DFT results

* MgScZr [P4/nmm, No. 129]: r²SCAN plasma frequency 2.97 eV, Fermi velocity vF (rms) 2.82 ×10⁵ m/s, electrical resistivity times electron MFP 18.4 ×10⁻¹⁶ Ω m², smallest intraband plasma frequency 2.01 eV, ħω_p (max) 3.35 eV, ρ0λ along the best axis 14.6 ×10⁻¹⁶ Ω m²
* AgLa₂Si [P2₁/m, No. 11]: r²SCAN plasma frequency 1.90 eV, Fermi velocity vF (rms) 2.51 ×10⁵ m/s, electrical resistivity times electron MFP 36.6 ×10⁻¹⁶ Ω m², smallest intraband plasma frequency 1.69 eV, ħω_p (max) 2.20 eV, ρ0λ along the best axis 27.8 ×10⁻¹⁶ Ω m²